At the DFT (PBEsol) level, KNaTiO3 (#15) (-1.5% axial strain in the [010] direction) (remark: doubtful) shows an effective mass of electrons of 3.21 m_0. At the DFT (PBEsol) level, a two-dimensional crystal of ordered Sn0.5Ge0.5SSe (remark: doubtful) shows an effective mass of electrons of 0.36 m_0. At the PBE+D3(BJ) level, Ca6Bi3Br2Cl (#157) shows an effective mass of electrons of 0.23 m_0. At the GLLB-SC level, ordered Sc0.25In0.5Ga0.25N (#156) (ε_biax = +2.4% in the (0001) plane) shows an effective mass of electrons of 0.16 m_0. According to DFT (PBEsol), ordered ZnS0.5Se0.25Te0.25 (#25) has an effective mass of electrons of 0.12 m_0. At the RPBE level, CaCl2 (Fm-3m) (remark: doubtful) shows an effective mass of electrons of 1.29 m_0. According to r2SCAN meta-GGA, SnPbSSe (#6) has an effective mass of electrons of 0.22 m_0. At the DFT (PBEsol) level, CdMnSe2 (#6) (ε_biax = +3% in the (100) plane) shows an effective mass of electrons of 0.14 m_0. At the DFT (PBE) level, Zn3SiO5 (P4/nmm) shows an effective mass of electrons of 0.27 m_0. According to DFT-LDA, Zn2CdSe3 (#36) (keeping the Zn2CdS3 lattice) has an effective mass of electrons of 0.10 m_0. At the DFT (PBE) level, CsLuS2O8 (#12) (ε_biax = +1% in the (100) plane) shows an effective mass of electrons of 0.54 m_0. At the DFT (PBE) level, Ba2ZrPbO6 (P4/mmm) (-0.5% biaxial strain in the (110) plane) shows an effective mass of electrons of 0.30 m_0. At the r2SCAN meta-GGA level, CsKMgS2 (#115) shows an effective mass of electrons of 0.44 m_0. According to GLLB-SC, ordered W0.5Mo0.5S0.75Se1.25 (#156) (ε_biax = -2% in the (0001) plane) has an effective mass of electrons of 0.51 m_0. At the vdW-DF-cx level, GeSiO4 (C2/m) (at 6 GPa) shows an effective mass of electrons of 0.39 m_0. According to RPBE, ordered InGa0.5Al0.5O3 (#146) (+3% biaxial strain parallel to (0001), zero out-of-plane strain) has an effective mass of electrons of 0.17 m_0.